| crystal | functional | work per unit area to separate the interface into two free surfaces [J/m²] | shortest film–substrate distance [angstrom] | contact potential difference [eV] |
|---|---|---|---|---|
| I-4 Zr3Te(110) on P63/mmc PtSn(10-10) | r²SCAN+rVV10 | 3.46 | 2.64 | -0.962 |
| LaPt2(111) covered by dysprosium(0001) | r²SCAN+rVV10 | 2.92 | 2.71 | -0.509 |